We ran HSE06 on charge-compensated Be-doped tetragonal Hf0.5Zr0.5O2 (P42/nmc) with Be on 3.12% of cation sites and vacancies on 1.56% of O sites (no applied stress, one SQS realization with cell contents Zr16Hf15BeO63) (remark: not checked against measurements; the tetragonal cell is distorted, and is tetragonal only on average) and found that its calculated band gap (counting any defect levels) is 5.74 eV.

When the etch step (*Si)SiF3 + HF(g) + H2O(g) → *SiH + H2O(g) + SiF4(g) (HF breaking the last Si-Si back bond, with H2O as the proton's relay; once the site has reacted with 2 HF) on H-terminated Si(100)-(2×1), one H per dimer atom (1.18 nm² slab cell) is calculated with ωB97M-V//r2SCAN+rVV10 (remark: not checked against measurements), the co-adsorption energy of both molecules before reaction (negative if bound) is -0.80 eV, the reaction energy (from the separated reactants to the separated products) is -1.46 eV, the reaction energy (from the separated reactants to the adsorbed products, before desorption) is -2.01 eV and the desorption energy of both gaseous products is 0.55 eV.

We ran r2SCAN on r2SCAN+rVV10 geometries on a W atom (bonded to 6 F, and to O of the surface) of intact adsorbed WF6 on bare a-InGaZnO4 (adsorbed at a surface density of 0.86 × 10¹⁴ per cm²) (remark: one small patch, and a learned potential made the glass; partly dissociated, with a bond stretched by over 18%; a bond of the surface opens; less sure, as electrons probably drifted into a level that the hole pulls down) and found that its Bader charge of W (with the core hole, counting its charge) is 3.15 e and its adsorbate's gain of Bader electrons with the core hole (which overstates the charge transfer) is 0.50.

We ran r2SCAN on vacancy-assisted diffusion of substitutional Al on Ga sites in ZB gallium arsenide (path: the lowest for long-range travel, charge -3) (remark: a rival form or path lies close; this method missed its lab check) and found that its migration volume (positive if pressure raises the barrier) is 1.2 Å³, its slope of the migration barrier with tensile biaxial strain in the (001) plane (minimum over orientations) is -50 meV/%, its slope of the migration barrier with tensile biaxial strain in the (001) plane (maximum over orientations) is 81 meV/%, its slope of the migration barrier with tensile strain under uniaxial stress along [110] (minimum over orientations) is -27 meV/% and its slope of the migration barrier with tensile strain under uniaxial stress along [110] (maximum over orientations) is 55 meV/%.

We ran ωB97M-V/SMD//B3LYP-D4 with 12 explicit outer waters plus a DLPNO-CCSD(T) correction found without them on the aqueous equilibrium [Pt(OH)4(H2O)2] ⇌ [Pt(OH)5(H2O)]⁻ + H⁺ (remark: the same calculation in ωB97M-V/SMD missed its lab check; the method's mean absolute error on like measurements is 1.9 log units) and found that its pKa at 25 °C is 5.5.

When the reaction [C5H4N]* + HfCp2Me2 → Me* + [C5H4N]Hf(C5H5)2Me* (HfCp2Me2 = bis(cyclopentadienyl)dimethylhafnium) at a full inhibitor layer of pyridine (bound by pyridine → C5H4N* + ½ H2; 4.7 per nm²) on clean W(110) (in-plane cell area 1.48 nm²) is calculated with r2SCAN+rVV10 (remark: not checked against measurements; a higher saddle may lie on the way; from a constrained structure, not a true saddle), the transition-state energy (relative to the separated reactants) is 1.94 eV and the activation barrier (from the adsorbed state) is 2.63 eV.

When the reaction Si-O + H2 → Si-H + H-O of one molecule with one Si-O bond in organosilicate glass (SiCOH) with CH2 as a quarter of its bridges (modelled as Si32C16O48H32) (lowest found in a search over such bonds) is calculated with PBE0-D3(BJ) on r2SCAN+rVV10 geometries (remark: barely checked against measurements; the glass is a bond-switching model; probably about 0.2 eV too low, to judge by coupled cluster on molecules), the transition-state energy (relative to the free gas and the empty glass) is 2.11 eV.

We ran harmonic transition-state theory on rev-vdW-DF2 on CHNC(CH3)NC* → CNC(CH3)NC* + H* on Ru(10-15) (remark: this method missed its lab check on barriers) and found that its log10 of the forward rate constant in s⁻¹ (200 °C) is 9.9, its log10 of the forward rate constant in s⁻¹ (300 °C) is 10.7, its log10 of the forward rate constant in s⁻¹ (400 °C) is 11.2 and its log10 of the backward rate constant in s⁻¹ (300 °C, per site at unit coverages) is 4.9.

We ran r2SCAN on w-ZnO with Li at 8.33% of the metal sites and charge-balancing vacancies at 4.17% of the O sites (zero stress, one Zn44Li4O46 special quasirandom structure (SQS), single-domain) (remark: the same calculation in r2SCAN+rVV10 missed its lab check) and found that its piezoelectric constant d33 is 12.9 pm/V, its piezoelectric constant d31 is -6.2 pm/V, its piezoelectric constant d15 is -13.6 pm/V and its piezoelectric constant d33,f of a clamped film (along c) is 6.68 pm/V.

We ran r2SCAN+rVV10 on wurtzite AlN co-doped with Ca (16.7% of cation sites) and Hf (16.7% of cation sites) ((0001) film, in-plane biaxial strain -1%, a single quasi-random Al32Ca8Hf8N48 configuration) (remark: not checked against measurements) and found that its static permittivity perpendicular to c (at fixed strain) is 9.57 and its static permittivity along c (at fixed strain) is 12.10.

We ran PBEsol ΔSCF on r2SCAN+rVV10 geometries on a C atom (in C2H5Al; bonded to 2 H, C and Al) of reacted AlEt3 (split into C2H5Al (on O) and 2 × C2H5 (on Al)) on bare alpha-Al2O3 (0001) (adsorbed at a surface density of 0.73 × 10¹⁴ per cm²) (remark: its lab check passed, but had no case like this; other products may be lower) and found that its core-level C 1s binding energy (from the vacuum level of the adsorbate-free surface, calibrated to one measured line) is 288.26 eV.

We ran HISS on an O vacancy with 2 neighboring O replaced by 2 N, near the a-Al2O3/a-InGaZnO4 interface (at a depth of 0.4 Å in amorphous Al2O3 from interface 2) (remark: one site in one model; includes a wider rearrangement of the stack; an unsure charge correction; a lower structure may be missing; a nearby site is lower; a lower state of another sort isn't counted; not checked against measurements) and found that its passivation reaction energy (negative if exothermic) exchanging atoms with N2 molecules and O2 molecules (Fermi level at mid-gap of amorphous InGaZnO4) is 5.79 eV.